First-principles data

Crystal; Space group; Case; Method; Remark; Result
ZnTe; F-43m; (110) surface, 8.7 Å film; PBE; -; "mean nearest-neighbor separation 2.625 Å; vertical distance between the film's topmost and bottommost nuclei 6.970 Å; shortest nearest-neighbor distance 2.616 Å"
monoclinic ordered GaSe0.5S0.5; No. 8; sheet, 2 layers; PBE+D3(BJ); -; "mean nearest-neighbor separation 2.394 Å; vertical distance between the top and bottom atoms 12.61 Å; average interlayer spacing 7.756 Å"
As2 Bi2 S3 Te3; -; sheet; PBE; -; "mean nearest-neighbor separation 2.671 Å; vertical distance between the top and bottom atoms 7.312 Å; lattice parameter a 4.022 Å; unit-cell parameter b 7.107 Å; average distance between As and its 3 nearest neighbours 2.492 Å"
orthorhombic ordered NiSi0.5Ge0.5; No. 26; (0 1 0)-oriented surface, 11.3 Å film; PBEsol; -; "mean nearest-neighbor separation 2.281 Å; vertical distance between the film's topmost and bottommost nuclei 9.921 Å; shortest nearest-neighbor distance 2.212 Å"
monoclinic B1 S3 Tl1; No. 14; (0 1 0)-oriented surface, 17.6 Å film; r2SCAN; -; "mean nearest-neighbor separation 2.162 Å; vertical distance between the film's topmost and bottommost nuclei 15.69 Å; shortest nearest-neighbor distance 1.900 Å"
C54 TiSi2; Fddd; (001) surface, 6.4 Å film; PBEsol; -; "mean nearest-neighbor separation 2.530 Å; vertical distance between the film's topmost and bottommost nuclei 4.308 Å; shortest nearest-neighbor distance 2.512 Å"
rhombohedral Cd3 Mg1 S2 Te2; No. 160; (11-20)-oriented surface, 6.5 Å film; PBEsol; -; "mean nearest-neighbor separation 2.563 Å; vertical distance between the film's topmost and bottommost nuclei 5.094 Å; shortest nearest-neighbor distance 2.374 Å"
monoclinic Mo1 Se1 Te3 W1; No. 6; sheet, 2 layers; rev-vdW-DF2; -; "mean nearest-neighbor separation 2.639 Å; vertical distance between the top and bottom atoms 10.69 Å; average interlayer spacing 6.977 Å"
bcc Fe; Im-3m; (001) surface, 15.6 Å film; PBE; -; "mean nearest-neighbor separation 2.445 Å; vertical distance between the film's topmost and bottommost nuclei 14.17 Å; shortest nearest-neighbor distance 2.434 Å"
GaN; -; (110) film, about 8 Å thick, with B for the outermost Ga; LDA; -; "mean nearest-neighbor separation 1.699 Å; vertical distance between the top and bottom atoms 5.583 Å; distance from a substituted site to the nearest host atom in the film 1.473 Å"
trigonal C3 Hf1 Ti2; No. 164; (10-10)-oriented surface, 8.2 Å film; PBE; -; "mean nearest-neighbor separation 2.083 Å; vertical distance between the film's topmost and bottommost nuclei 6.961 Å; shortest nearest-neighbor distance 1.990 Å"
rhombohedral Co1 Fe4; No. 166; (0001)-oriented surface, 8.2 Å film; PBE; -; "mean nearest-neighbor separation 2.374 Å; vertical distance between the film's topmost and bottommost nuclei 7.125 Å; shortest nearest-neighbor distance 2.336 Å"
tetragonal Co2 Sb1; No. 129; (1 0 0)-oriented surface, 7.4 Å film; PBEsol; -; "mean nearest-neighbor separation 2.432 Å; vertical distance between the film's topmost and bottommost nuclei 5.721 Å; shortest nearest-neighbor distance 2.341 Å"
tetragonal Al1 Ni3 Zn2; No. 123; (1 0 1)-oriented surface, 5.3 Å film; PBE; -; "mean nearest-neighbor separation 2.414 Å; vertical distance between the film's topmost and bottommost nuclei 4.484 Å; shortest nearest-neighbor distance 2.374 Å"
tetragonal As2 Co1 Li2 Mn1; No. 115; (0 0 1)-oriented surface, 18.7 Å film; PBE; doubtful; "mean nearest-neighbor separation 2.509 Å; vertical distance between the film's topmost and bottommost nuclei 16.49 Å; shortest nearest-neighbor distance 2.406 Å"
NiAs-type NiS; -; (10-10)-oriented surface, 9.0 Å film; PBE; -; "mean nearest-neighbor separation 2.337 Å; vertical distance between the film's topmost and bottommost nuclei 7.838 Å; shortest nearest-neighbor distance 2.323 Å"